crystal & symmetry & functional & remark & result \\
\hline
TiAlPbLaO6 & F-43m, #216 & DFT (PBE) & - & calculated smallest direct gap 2.775 eV \\
MoZrS4 & P-6m2, #187 & DFT (PBEsol) & doubtful & density of states within about 0.2 eV of the Fermi level 0.188 states/eV per atom \\